When ZnCdSe2 (P4/mmm) is calculated with BEEF-vdW (remark: without LO-TO splitting), the top optical phonon is 161 cm-1. We ran GGA-PBEsol on ordered Pd<sub>5</sub>Zn<sub>0.5</sub>Hg<sub>0.5</sub> (No. 12) (remark: without LO-TO splitting) and found that its top optical phonon is 224 cm-1. When Ag3P (Pmmn) is calculated with r²SCAN (remark: without LO-TO splitting), the top optical phonon is 189 cm-1. When Ba2LaTaO6 (C2/m) (-1% biaxial strain in the (001) plane) is calculated with GGA-PBEsol (remark: without LO-TO splitting), the top optical phonon is 777 cm-1. We ran PET-MAD-S 1.6 (machine-learned potential) on CaFI (P4/nmm) (remark: without LO-TO splitting) and found that its top optical phonon is 351 cm-1. When AlTa<sub>3</sub>C<sub>2</sub> MAX phase (+1.5% uniaxial strain along [0001], other dimensions held) is calculated with GGA-PBEsol (remark: without LO-TO splitting), the top optical phonon is 696 cm-1. We ran GGA-PBEsol on GaZnCa (No. 194) (remark: without LO-TO splitting) and found that its top optical phonon is 206 cm-1. When AgSr<sub>2</sub>LiSb<sub>2</sub> (No. 187) is calculated with MACE-MPA-0 (machine-learned potential) (remark: without LO-TO splitting), the top optical phonon is 318 cm-1. We ran rVV10 on Ge3O4 (P21/c) (+1.5% uniaxial strain along [001], other dimensions held) (remark: without LO-TO splitting) and found that its top optical phonon is 700 cm-1. When AgMn2InTe4 (I-42m) is calculated with MACE-MPA-0+D3(BJ) (machine-learned potential) (remark: without LO-TO splitting), the top optical phonon is 180 cm-1. We ran HSE on Ga<sub>3</sub>AlPBi<sub>3</sub> (No. 25) (remark: without LO-TO splitting) and found that its top optical phonon is 351 cm-1. We ran r²SCAN on CuSrGe (No. 194) (-0.8% biaxial strain in the (11-20) plane) (remark: without LO-TO splitting) and found that its top optical phonon is 226 cm-1.